Calculated properties

Calculations on Nb2SiTe4 (P-1) with r²SCAN+rVV10 yield a κL along the highest-κ direction at 300 K (r2SCAN, BTE) of 18.59 W/(m K).
In the lab, YPb2 (phase not stated) shows a formation enthalpy of -111.7 kJ/mol (direct isoperibol calorimetry). With r2SCAN meta-GGA, we obtain for YPb2 (Cmcm) a formation energy of -0.51 eV atom⁻¹.
With r²SCAN+U, we obtain for Bi2Fe4O9 (Pbam) an E(lowest collinear) − E(noncollinear) of 5.5 meV per magnetic atom, a stabilisation energy of non-collinear magnetic order at fixed crystal structure of 6.5 meV per magnetic atom, an energy gain of noncoplanar order over the lowest coplanar or collinear state of 0.0 meV per magnetic atom, an energy gain ΔE of the lowest spin order identified, collinear or noncollinear, vs. the candidate's own order of 5.5 meV per magnetic atom, a net magnetic moment per magnetic atom with unconstrained spin directions of 0.00 μB and a magnetization allowing for noncollinear spins of 0.00 T.
With r2SCAN meta-GGA, we obtain for Cu2MnS3 (Fdd2) an incompressibility of 77 GPa.
With r²SCAN, from the Fermi surface, we obtain for Co2Al3 (I4/mmm) an average unscreened plasma frequency of 3.71 eV.
With r²SCAN+U, we obtain for scheelite SrWO4 (I41/a) a G of 36 GPa and an E of 92 GPa.
With r²SCAN+rVV10, we obtain for Mg3CdSe4 (P-43m) a κL along a at 300 K (BTE, r2SCAN) of 8.50 W/(m K), a κL along b at 300 K (r2SCAN, phonon BTE) of 8.50 W/(m K), a phonon thermal conductivity along the c axis at 300 K from r2SCAN Boltzmann transport calculations of 8.50 W/(m K), a MFP below which phonons contribute 50% of κ_lat at 300 K (r²SCAN, BTE) of 92.7 nm, a mean κ_lat at 300 K with no phonon–isotope scattering (r2SCAN phonon BTE) of 8.86 W/(m K) and a four-phonon scattering fraction for heat-carrying modes at 300 K from the Boltzmann transport equation with r2SCAN of 17.0 %.
With r2SCAN meta-GGA, we obtain for Nb3C (Immm) a net magnetic moment μ of 0.00 μB/atom.
Calculations on NiIrSbO6 (P42nm) with r²SCAN+U yield a maximum local moment m_max of 1.67 μB, a net magnetization of 0.00 T and a lowest energy among non-FM spin configurations, referenced to FM of -55 meV per magnetic atom.
Calculations on Ga2Te3 (Cc) with G₀W₀@r²SCAN yield an electron Fermi-surface complexity factor from one-shot GW of 2.1, a G0W0 electron effective mass along the lightest direction of 0.18 m_e, a me* (G0W0, heaviest direction) of 0.65 m_e, an assured G₀W₀ conduction-band complexity factor of 2.1 and an assured electron density-of-states effective mass (G0W0) of 0.50 m_e.
With r2SCAN meta-GGA, we obtain for the Ta6CN(11-22) surface (P-31c) a work function φ of 4.61 eV.
Calculations on NiPdF6 (R-3) with Boltzmann equation in r²SCAN+U yield a relative contribution of phonon coherences to the lattice thermal conductivity at 300 K (BTE, r2SCAN+U) of 2.33 % and a r2SCAN+U average phonon linewidth-to-frequency ratio at 300 K of 1.9 %.